Crystal	Case	Functional	Remark	Spin-up minus spin-down s-electron count in the atomic PAW sphere [electrons]	p-orbital spin population in the atom's PAW sphere [electrons]	Spin-up minus spin-down d occupation in the atom's PAW sphere [electrons]
glassy InGaZnO4	Ga atom (neighbours O at 1.81, 1.81, 1.84 and 1.87 Å; nearest metal Zn at 2.98 Å; 5.05 Å from the defect) at an O vacancy holding one H (charge 0; as H on metal; the missing O was bonded to 1 In, 1 Ga and 2 Zn; nearest metals Ga at 2.0 Å, Zn at 2.2 Å, In at 2.3 Å, Zn at 2.4 Å and In at 3.5 Å)	LAK on r2SCAN geometries	a learned potential made the glass; it may ionize in a larger cell; this form is never the stable one in HSE06	0.005	0.003	0.001